{"compound": "MnTiO3", "space_group": "Pnma", "method": "r²SCAN+U", "modulus of elasticity in shear [GPa]": 104, "modulus of elasticity [GPa]": 268}